Calculated properties

A Ga atom (neighbours O at 1.82, 1.84 and 1.87 Å; nearest metal Zn at 2.89 Å; 1.75 Å from the defect) with the most spin in its sphere at an O vacancy holding one H (charge 0; as H on metal; the missing O was bonded to 1 Ga and 2 Zn; nearest metals Ga at 1.7 Å, Zn at 1.8 Å, Zn at 1.8 Å, In at 3.1 Å and Zn at 3.5 Å) in amorphous InGaZnO4 of low density (5.24 g/cm³) was studied in r2SCAN meta-GGA (remark: not checked against measurements; a learned potential made the glass; it may ionize in a larger cell; this method's Ga and In couplings were 30 to 70% too small in two measured radicals; the isotropic part lacks core polarization; this form is never the stable one in HSE06), where its A<sub>iso</sub>(⁶⁹Ga) equals 1128 MHz, its principal value of A(⁶⁹Ga) with the smallest magnitude equals 1076 MHz, its principal value of A(⁶⁹Ga) with the second-largest magnitude equals 1077 MHz and its principal ⁶⁹Ga hyperfine coupling constant of largest magnitude equals 1231 MHz.
Within r²SCAN+rVV10, wurtzite-type GaN with yttrium substituted on 33.3% of the cation sites (fully relaxed, one Ga<sub>32</sub>Y<sub>16</sub>N<sub>48</sub> SQS, uniform switching through the layered hexagonal (P6_3/mmc) structure) (remark: not checked against measurements) is found to have an activation barrier for ferroelectric switching of 250.4 meV per formula unit and a total energy change on polarization reversal with the dopant configuration frozen of 0.1 meV per formula unit.
Within r²SCAN+rVV10, SiH<sub>2</sub>I<sub>2</sub> adsorbed on Ir(111)-(2×2)-O with 0.25 ML O in fcc hollows (associative (non-dissociative) adsorption at 0.98 nm⁻²) (remark: not checked against measurements; at best metastable, as a reacted form is lower in r2SCAN+rVV10) is found to have an E<sub>slab</sub>+ads − E<sub>slab</sub> − E<sub>ads</sub>,free of -1.39 eV.
Within optB88-vdW//r²SCAN+rVV10, the reaction [C4H12NSi]* + Hf(NMe2)4 → NMe2* + [C4H12NSi]Hf(NMe2)3* (Hf(NMe2)4 = tetrakis(dimethylamido)hafnium) at a full inhibitor layer of (dimethylamino)trimethylsilane (bound by SiMe3(NMe2) → SiC4H12N* + CH3*; 0.9 per nm²) on bare noncrystalline Al<sub>2</sub>O<sub>3</sub> (1.11 nm² supercell) (remark: not checked against measurements; one patch of a glass that a learned potential made) is found to have a ΔE<sub>rxn</sub> (separated reactants → adsorbed products) of -1.15 eV.
gaseous LiBr (name: lithium bromide) was studied in ωB97M-V//ωB97X-D3(BJ) (remark: not checked against measurements), where its ionization energy without geometry relaxation equals 9.19 eV, its ionization energy (adiabatic) equals 8.94 eV, its vertical first electron affinity equals 0.45 eV, its adiabatic electron affinity E<sub>ea</sub> equals 0.50 eV and its first VDE of the corresponding monoanion equals 0.53 eV.
the protolytic elimination of CH<sub>3</sub>CHCH<sub>2</sub> from Rh(CH<sub>2</sub>CHCH<sub>2</sub>)<sub>3</sub> + H<sub>2</sub>O<sub>2</sub> to form Rh(CH<sub>2</sub>CHCH<sub>2</sub>)<sub>2</sub>(OOH) in the gas phase was studied in r²SCAN-D4//ωB97X-D3(BJ) (remark: the same calculation in ωB97M-V missed its lab check on transition metals' reaction enthalpies), where its heat of reaction ΔH at 298 K equals 16.1 kJ mol⁻¹.
The reaction NH2* + H* → NH3(g) (recombinative desorption) at two neighbouring top atoms (Ga-NH2 and Ga-H) on otherwise H-covered GaN(0001), strained by −3.0% in its plane (H on three top atoms in four, 0.99 nm² cell) was studied in transition-state theory on HSE06-D3(BJ)//r²SCAN+rVV10 (remark: r2SCAN+rVV10 missed its lab check on barriers; the products lie above the transition state; the surface rearranged as it relaxed), where its log10[k(700 °C)/s⁻¹] equals 4.6, its log10[k(900 °C)/s⁻¹] equals 6.2 and its log10[k(1100 °C)/s⁻¹] equals 7.3.
Within r²SCAN+rVV10, wurtzite Al<sub>0.75</sub>Sc<sub>0.25</sub>N doped with Zr (6.25% of cation sites), charge-compensated by cation vacancies (2.08% of cation sites) ((0001) thin film under +3% biaxial strain, one quasirandom Al<sub>32</sub>Sc<sub>12</sub>Zr<sub>3</sub>N<sub>48</sub> supercell) (remark: not checked against measurements) is found to have an open-circuit LA velocity along c, v<sub>L</sub>^D of 7.94 km s⁻¹.
the ligand redistribution SiCl(CH<sub>3</sub>)<sub>3</sub>(g) + Zn(C<sub>2</sub>H<sub>5</sub>)<sub>2</sub>(g) → SiCl(CH<sub>2</sub>CH<sub>3</sub>)(CH<sub>3</sub>)<sub>2</sub>(g) + Zn(C<sub>2</sub>H<sub>5</sub>)(CH<sub>3</sub>)(g) was studied in PBE0-D3(BJ) on a saddle from the learned potential OrbMol-v2 (remark: not checked against measurements; DFT didn't confirm this saddle), where its electronic energy change from the separated reactants to the transition structure on the singlet potential energy surface equals 156.9 kJ mol⁻¹.
Cu substituting for one Si atom at a depth of 0.4 Å in Sc-terminated ScSi(010) (axes c < a < b) was studied in BEEF-vdW on rescaled rev-vdW-DF2 geometries (remark: the same calculation in rev-vdW-DF2 missed its lab check on pure metals; reference state: run without spin, though it may be magnetic), where its segregation energy relative to the equivalent site 5.4 Å below the surface (negative if this site is favored) equals -0.22 eV.
a two-atom system of uncharged B and Zn in free space (lowest-lying state found, central collision (b = 0), energy in the centre-of-mass frame) was studied in scalar-relativistic PBE0 (remark: not checked against measurements), where its r<sub>min</sub> at 1000 eV equals 0.3271 Å and its r<sub>min</sub> at 3000 eV equals 0.2006 Å.
One triplet O2 molecule in Si<sub>42</sub>C<sub>10</sub>O<sub>64</sub> model of amorphous silicon oxycarbide containing 9 at.% carbon and no hydrogen (lowest-energy interstitial site of one cell, centre 3.08 Å from the nearest pristine host atom, shortest nonbonded contact O···O 3.04 Å) was studied in r²SCAN+rVV10 (remark: not checked against measurements; the glass is a bond-switching model; the search can miss sites where the gas takes an electron or reacts), where its dissolution energy (referenced to the free gas, negative if favorable) equals -0.32 eV and its zero-point vibrational energy (ZPVE) correction to the solution energy equals 0.02 eV.
An O atom (bonded to 2 Ga and 2 Zn; 3.24 Å from the defect) at interstitial H (charge +1; as a hydroxyl; nearest metals Zn at 2.4 Å, Ga at 2.5 Å, Zn at 2.7 Å, Zn at 2.7 Å and Zn at 2.7 Å) in amorphous In-Ga-Zn oxide (In:Ga:Zn = 1:1:4) was studied in LAK on r²SCAN geometries (remark: such values missed their lab check; a learned potential made the glass; includes a lasting rearrangement of the glass), where its electric quadrupole coupling constant C_Q of the O-17 nucleus equals 3.73 MHz.
Within RPBE on rescaled r²SCAN geometries, a substrate-free layer, 2.28 nm thick, parallel to the (110) plane of Cu (copper) (space group Fm-3m, #225) (d = 18 ML, current parallel to [001], T = 300 K) (remark: not checked against measurements) is found to have a ballistic-limit G/W (chemical potential shift Δμ = -0.2 eV) of 27.4 G₀/nm, a ballistic-limit G/W (chemical potential shift Δμ = -0.1 eV) of 27.7 G₀/nm, a ballistic-limit G/W (chemical potential shift Δμ = +0.1 eV) of 27.6 G₀/nm and a ballistic-limit G/W (chemical potential shift Δμ = +0.2 eV) of 27.3 G₀/nm.
the cleavage of the Si–Si bond in the Si cluster model Si(SiH<sub>3</sub>)<sub>2</sub>(OH)-SiH<sub>3</sub> by aqueous HF<sub>2</sub>⁻ (explicit solvation by 2 further H2O, 1 mol dm⁻³ etchant, by an associative mechanism) was studied in LC-ωPBE-D3(BJ)/SMD//B3LYP-D4 (remark: this method missed its lab check; the change with temperature is unreliable), where its log10 of the Eyring rate constant per bond (s⁻¹) at 80 °C and 1 M etchant equals -2.6.
An ordered monolayer of the carboxylic acid C13H26O2 (R-COOH → RCOO* + H*, R = dodecyl, H* on a surface anion) on clean monoclinic ZrO<sub>2</sub>(-111) (4.51 molecules/nm², 2 per cell) was studied in rev-vdW-DF2, where its number of gauche defects in the chains equals 0 per cell, its average number of molecule–surface bonds equals 1.5 per molecule and its mean bond length between adsorbate O and surface Zr equals 2.22 Å.
Au substituting for In in zinc blende indium phosphide (total magnetic moment 2 μB for q = 0 and 1 μB for q = -1) was studied in HSE06 hybrid DFT (remark: the spin is unsure; such values missed their lab check), where its emission bandwidth at 0 K for electron capture by a center of charge 0 equals 0.11 eV and its luminescence band width at 0 K for capture of a hole by the defect with charge -1 equals 0.11 eV.
Within r²SCAN with semicore states, an In atom (bonded to 5 O at 2.07 to 2.37 Å) in amorphous In-Ga-Zn-O (In:Ga:Zn = 4:1:1) (pristine structure from quench run 2) (remark: such values missed their lab check, which had only other elements; a learned potential made the glass) is found to have a ¹¹⁵In NMR quadrupolar coupling parameter C_Q of 252 MHz.
a freestanding (111)-oriented monoclinic HfO<sub>2</sub> (P21/c) thin film with a thickness of 2 cation layers (with 4 adsorbed H<sub>2</sub>O per face in a 49 Å² surface unit cell) was studied in r²SCAN+rVV10 (remark: not checked against measurements), where its cation interlayer relaxation Δd_1,2 vs. bulk (counted from the surface inward, top and bottom averaged) equals 0.3 %.
the aqueous cleavage of the Si-N bond of Si(NH2)3-NH2 (a cluster model of silicon nitride) by HO2⁻ (keeping its O-O bond) (3 further explicit waters, etchant at 1 mol/L, associative path) was studied in LC-ωPBE-D3(BJ)/SMD//B3LYP-D4 (remark: this method missed its lab check; ωB97M-V's Si-N barriers are far below those from measured etch rates), where its ΔG‡ at 25 °C (maximum rise in G from the reactants or any prior minimum) equals 51.1 kJ mol⁻¹ and its log10 of the Eyring rate constant per bond (s⁻¹) at 25 °C and 1 M etchant equals 3.8.
cyclo[C(CH2CH3)CH2CH2CH2CH2] adsorbed on Ru(10-15) was studied in optB88-vdW//rev-vdW-DF2 (remark: the same calculation in rev-vdW-DF2 missed its lab check), where its formation energy relative to CH<sub>4</sub>(g) and H<sub>2</sub>(g) equals 3.87 eV.
gaseous Ru(C2H4)(CO)3⁻ (doublet, anion of: tricarbonyl(ethylene)ruthenium) was studied in ωB97X-D3(BJ), where its zero-point energy equals 2.099 eV.
an isolated pair of neutral Ga and Sb atoms (lowest electronic state found, relative to the separate atoms) was studied in scalar-relativistic r²SCAN (remark: not checked against measurements), where its E<sub>int</sub> at R = 0.3 Å equals 9606.7 eV, its E<sub>int</sub> at R = 0.35 Å equals 6460.4 eV, its E<sub>int</sub> at R = 0.4 Å equals 4554.4 eV, its E<sub>int</sub> at R = 0.45 Å equals 3231.3 eV, its E<sub>int</sub> at R = 0.5 Å equals 2302.4 eV and its E<sub>int</sub> at R = 0.6 Å equals 1263.1 eV.
Within r2SCAN meta-GGA, tetragonal (P42/nmc) HfO2 with Ba on 3.12% of the cation sites and compensating vacancies on 1.56% of the O sites (clamped to the polar phase's (111) plane at -3% biaxial strain, in its own lowest orientation, one quasi-random Hf31BaO63 cell) (remark: the same calculation in r2SCAN+rVV10 missed its lab check; the tetragonal cell is distorted, and is tetragonal only on average) is found to have a film energy relative to the polar orthorhombic phase (Pca2_1) film of 13.0 meV per formula unit.
TiO<sub>2</sub>:Sc (rutile, 2 Sc_Ti + 1 V_O in 8 f.u.) (fully strained single-domain (101) epilayer on SnO<sub>2</sub>, lowest-energy configuration sampled, SG P1, axes as in ideal rutile, at 0 K and constant strain) was studied in DFT-LDA (remark: the same calculation in r2SCAN+rVV10 missed its lab check; r2SCAN+rVV10 missed a lab check of how strain shifts anatase's soft mode; undoped rutile TiO2 comes out much too soft), where its induced polarization along the film normal at E = 1 MV/cm (softer bias polarity) equals 3.27 μC cm⁻² and its energy density ∫E dP on charging to 1 MV/cm in the softer of the two out-of-plane directions equals 1.62 J/cm³.
Within DD-PBE0, oxygen vacancy (V_O) in amorphous gallium zinc oxide with Ga:Zn = 1:5 (sample average) (remark: a learned potential made the glass; not checked against measurements) is found to have a (+2/0) charge transition level below the conduction band minimum, between the most stable site of each charge state of 0.51 eV.
Within B2GP-PLYP-D3(BJ)//ωB97X-D3(BJ), the gas-phase ion-pair formation e⁻ + NbOF2 → NbOF⁺ + F⁻ + e⁻ (remark: not checked against measurements) is found to have a 0 K thermochemical limit for the reaction of 10.95 eV.
Within ωB97M-V//ωB97X-D3(BJ), the gas-phase dissociation Hf(MeCp)(NMe2) → Hf(MeCp) + NMe2 (remark: not checked against measurements; a ground state's spin is unsure; spin-contaminated) is found to have an energy required to break the bond at T = 0 K of 3.86 eV.
Oxygen atoms inserted at random interstitial positions in W (tungsten) (space group Im-3m, #229) (12.0 defects per 100 lattice sites) was studied in DFT (PBEsol) (remark: not fully relaxed), where its r.m.s. atomic displacement √⟨u²⟩ relative to the lattice sites equals 0.18 Å, its largest principal strain against the perfect crystal at equal volume (in any cell, uncertain by up to 2 points) equals 1.1 % and its mean number of tungsten neighbours around an interstitial equals 4.3.
Within CCSD(T)//ωB97X-D3(BJ), gaseous OsOCl3 (name: trichlorooxoosmium) (remark: not checked against measurements) is found to have an ionization energy without geometry relaxation of 9.44 eV, an ionization energy (adiabatic) of 9.27 eV, a vertical first electron affinity of 2.99 eV, an adiabatic electron affinity E<sub>ea</sub> of 3.34 eV and a first VDE of the corresponding monoanion of 3.42 eV.
Trimethoxy(propyl)silane adsorbed on pristine Pt(111) (1.07 nm² supercell) was studied in r²SCAN+rVV10 (remark: its electronic state is in doubt), where its molecular E<sub>ads</sub>, negative for exothermic adsorption equals -1.49 eV.
The reaction SiMe3(NMe2) → SiMe3* + NMe2* (with further changes of bonds; SiMe3(NMe2) = (dimethylamino)trimethylsilane) on Co(0001), with a full layer of H in fcc hollows (0.84 nm² cell) was studied in r²SCAN+rVV10 (remark: this method missed its lab check on barriers), where its E<sub>a</sub> from the adsorbed state equals 2.42 eV and its energy of the transition state with respect to the separated reactants equals 1.78 eV.